Compound; Space group; System; Functional; Remark; Quadrupole coupling eQVzz/h of ¹¹B [MHz]; Net spin on the atom (in its Voronoi cell) [electrons]
h-BN; P63/mmc; vacancy–Be complex (V_{N}–Be_{B}), at the measured lattice, charge +1, spin 1/2, about Cs symmetry, nucleus: B with 3 N at 1.43 to 1.48 Å, 2.39 Å from the atom with the most spin, mean of 2 alike; r²SCAN on HSE06 geometries; this charge is never the stable one; 3.60; 0.012
4H-CSi; P63mc; B–Al complex (B_{C}–Al_{Si}), 4H polytype, charge -1, spin 1/2, on the hexagonal site of Si and the quasi-cubic site of C, about Cs symmetry, nucleus: B with 3 Si at 1.91 Å and 1 Al at 2.12 Å, part of the defect and with the most spin; r²SCAN on HSE06 geometries; -; 2.18; 0.464